Computed values

YCu3O4 in Pm-3n, interstitial O / DFT-r2SCAN / binding energy of one added O atom: -0.82 eV / volume that one added O atom takes up: 7.7 Å³ / change of the cell's net moment with one O atom added: 0.49 μB / size of the change of volume on adding one O atom: 7.7 Å³
ScCrV3MoO9 in P-3, (0001)-oriented surface / DFT-r2SCAN (remark: on (0001), next to O and V) / barrier to splitting gaseous H2 in r2SCAN: 0.74 eV / transition-state energy for splitting H2 in r2SCAN: 0.74 eV / energy of H2's fragments side by side in r2SCAN: 0.19 eV